| compound | symmetry | system | lab value | theory | remark | result |
|---|---|---|---|---|---|---|
| Cu$_2$GeTe$_2$Se | Cmc2$_1$, No. 36 | - | - | r²SCAN | - | density 5.91 g/cm³; energy above competing phases 46 meV/atom; cohesive energy 3.27 eV/atom |
| TiV$_2$C$_3$ | Immm, No. 71 | - | - | r²SCAN | - | net magnetic moment 0.00 μB per atom |
| MgIn$_2$S$_4$ (2 1 0) | P4$_1$22, No. 91 | - | - | r²SCAN | - | surface energy 0.58 J/m² |
| Ba$_2$SeO$_5$ (1 0 0) | I4mm, No. 107 | - | - | HSE06, as a correction to r2SCAN | a learned potential puts a cut that couldn't be used 0.15 J/m² lower | electron affinity by HSE06 2.75 eV; ionisation energy by HSE06 at the most stable face 6.74 eV |
| AgIn3Sb2Te2 | P-4m2 | - | - | r2SCAN+rVV10 | - | elongation of the equilibrium shape 1; flatness of the equilibrium shape 1.67; share of the equilibrium shape on its main form of face 36 %; mean surface energy of the equilibrium shape 0.43 J/m²; formation energy of a 5 nm particle -0.133 eV per atom; sphericity of the equilibrium shape 0.89 |
| C15 LaAl$_2$ | - | - | formation enthalpy = -36 kcal/mol (298 K) | r2SCAN+rVV10 | - | formation energy -0.55 eV per atom |
| Mg$_3$AlMo$_4$N$_8$ | P6$_3$/mmc, No. 194 | neutral nitrogen vacancy, μ_N at the N-rich limit | - | r²SCAN | - | formation energy 1.99 eV |
| Nb$_2$VO$_6$ | P4$_2$/mnm, No. 136 | neutral oxygen vacancy, μ_O at the O-rich limit | - | r²SCAN | - | formation energy 5.94 eV |